Within rev-vdW-DF2, the reaction Ir(CH2CHCH2)3* → Ir(CH2CHCH2)2(CH2CCH2)* + H* on Ir(111) precovered with 5.6 CO per nm² (1.61 nm² cell) (remark: this method missed its lab check on clean surfaces' barriers; the barrier may be too low, as DFT didn't follow the whole path; it binds differently on the clean surface) is found to have a ΔE<sub>a</sub>,app (covered − clean), with gas-phase reference states of 0.38 eV.

Within optB88-vdW//rev-vdW-DF2, the reaction CH3OH* → CH3* + OH* on Ru(10-15) precovered with 2.4 Me-amd per nm² (1.69 nm² cell, Me-amd: N,N'-dimethylacetamidinate) (remark: the same calculation in rev-vdW-DF2 missed its lab check on clean surfaces' barriers; the clean surface was searched harder than the layer; the clean surface's cell may differ in width) is found to have a ΔE<sub>a</sub>,app (covered − clean), with gas-phase reference states of 0.50 eV.

the reaction Rh(C2H4)2(acac)* → Rh(C2H4)2* + acac* on Rh(111) precovered with 15.9 Zn per nm² (1.57 nm² cell, acac: acetylacetonate) was studied in rev-vdW-DF2 (remark: this method missed its lab check on clean surfaces' barriers; DFT didn't follow the whole path; it binds differently on the clean surface), where its ΔE<sub>a</sub>,app (covered − clean), with gas-phase reference states equals 1.88 eV.